{"compound": "InGaSeTe", "system": "neutral vacant Se site in a sheet, 36-atom cell, from the pure elements", "method": "PET-OMAD-S (machine-learned potential)", "formation energy [eV]": 2.99}
{"compound": "Rb2Sn2O3", "space_group": "R-3m, no. 166", "system": "neutral vacant O site, 28-atom cell, from the pure elements", "method": "MACE-MPA-0 (machine-learned potential)", "formation energy [eV]": 3.97}
{"compound": "wurtzite AlN", "system": "neutral vacant Al site, 36-atom cell, N-rich", "method": "SevenNet-0+D3(BJ) (machine-learned potential)", "formation energy [eV]": 6.87}
{"compound": "Zn2SSe", "space_group": "P3m1", "system": "neutral S vacancy (site 2 of 3), 36-atom cell, from the pure elements", "method": "LDA", "remark": "doubtful: it includes the strain energy of another functional's geometry", "formation energy [eV]": 4.16}
{"compound": "TaNbTe4", "space_group": "P-6m2, no. 187", "system": "neutral vacant Ta site, 24-atom cell, from the pure elements", "method": "PET-OMAD-S (machine-learned potential)", "remark": "doubtful: it includes the strain energy of another functional's geometry", "formation energy [eV]": 2.54}
{"compound": "Zr3PtS4Te4", "space_group": "Pm, no. 6", "system": "neutral vacant Zr site (site 2 of 3), 24-atom cell, from the pure elements", "method": "PET-OMat-S (machine-learned potential)", "remark": "doubtful: it includes the strain energy of another functional's geometry", "formation energy [eV]": 5.18}
{"compound": "HfO2", "space_group": "Pca21, no. 29", "system": "neutral vacant Hf site, 24-atom cell, O-rich", "method": "PBEsol", "formation energy [eV]": 5.92}
{"compound": "La5YO9", "space_group": "P3m1", "system": "neutral La vacancy (site 5 of 5), 45-atom cell, from the pure elements", "method": "PBE", "formation energy [eV]": 11.83}